Computed values

Crystal, System, Functional, Remark, Activation energy from the adsorbed state [eV], "Overall reaction barrier, taken as the greatest climb from any state to a later one on the energy profile including desorption [eV]"
"OH-terminated SiO2(101) (α-cristobalite, single silanols, 4.9 OH nm⁻²)", "etch step (*O)SiF(CH3)2 + HF(g) + NH3(g) → *OH + NH3(g) + SiF2(CH3)2(g) (HF breaking the last Si-O back bond, with NH3 as the proton's relay), A_cell = 1.63 nm²", HSE06-D3(BJ)//r²SCAN+rVV10, r2SCAN+rVV10 missed its lab check on barriers; a barrierless path may exist; a higher saddle may lie on the way; a proton is already shared or passed in the adsorbed state, 1.03, 1.81